Q: What does phonons at Γ and the response to a field (r2SCAN+U) give for tetragonal Cu2CaO4 (I41/a, #88)?
A: The AMSET input static dielectric constant ε_0 is 11.4 and the effective polar phonon frequency in energy units is 49 meV.

Task: estimate the r2SCAN, from the Fermi surface result for cubic NbO (niobium(II) oxide) (Pm-3m, #221).
Answer: ⟨ħω_p⟩ 5.25 eV

Task: estimate the HSE result for KLi2As (Pmmn).
Answer: calculated smallest valence-to-conduction band separation at the same k-point 1.44 eV

Q: What does r²SCAN give for orthorhombic CaYO4B (Pnma, #62)?
A: The κ_L along a at 300 K (BTE, r2SCAN) is 3.86 W m-1 K-1, the BTE-calculated b-direction phonon thermal conductivity κ_ph at 300 K in r2SCAN is 7.40 W m-1 K-1, the lattice thermal conductivity along [001] at 300 K obtained by solving the BTE with r2SCAN force constants is 4.24 W m-1 K-1, the phonon MFP at 50% of cumulative κ_L at 300 K from the Boltzmann transport equation with r2SCAN is 19.9 nm, the isotropic average of the lattice thermal conductivity tensor at 300 K without isotopic disorder (phonon Boltzmann equation, r2SCAN meta-GGA) is 5.28 W m-1 K-1 and the four-phonon contribution to the total scattering rate of heat-carrying phonons at 300 K (BTE, r2SCAN) is 11.2 %.

Q: What does r2SCAN with the gap of HSE06, with independent particles give for AlNbO4 (P2/c)?
A: The max. principal optical refractive index extrapolated to zero photon energy is 2.20 and the single-oscillator energy E_0 is 8.4 eV.

Task: estimate the DD-r2SCANH result for orthorhombic Al4CO4 (aluminium tetraoxycarbide) (Cmc21, #36).
Answer: excess of the smallest direct bandgap over the fundamental bandgap at the DD-r2SCANH level 0.15 eV

Q: What does the Bethe-Salpeter equation for an X-ray absorption spectrum (on r2SCAN's bands) give for K3LiP2O7 (C2221) (remark: at one of O's 4 sites)?
A: The O K-edge XANES first-peak cross section (BSE) is 3.67 Mb.

Task: estimate the G₀W₀@r2SCAN result for hexagonal VNb2B6 (P6/mmm, #191).
Answer: τ_e at 2 eV (G₀W₀) 5.1 fs, inelastic mean free path (IMFP) of 2 eV electrons from G₀W₀ 2.5 nm, inelastic mean free path (IMFP) of 5 eV electrons from G₀W₀ 1.1 nm, G0W0 hole lifetime at 2 eV 8.9 fs and inelastic mean free path (IMFP) of 2 eV holes from G₀W₀ 6.1 nm

Q: What does HSE give for orthorhombic GaAsO4 (gallium(III) arsenate) (C2221, #20)?
A: The calculated smallest valence-to-conduction band separation at the same k-point is 5.44 eV.

Task: estimate the r2SCAN+rVV10 result for cubic ZnCa3Te4 (P-43m, #215).
Answer: mass per unit volume 3.67 g/cc, E_compound − E_competing phases 305 meV per atom and cohesive energy (E_coh) 3.57 eV per atom

Task: estimate the r²SCAN result for orthorhombic NbPS (Immm, #71).
Answer: K_0 150 GPa

Q: What does r2SCAN+U give for LiNbO3-type zinc metatitanate?
A: The mass per unit volume is 5.21 g/cc and the E_compound − E_competing phases is 37 meV per atom.
As measured, ZnTiO3 (R-3) has a density of 5.16 g/cm³.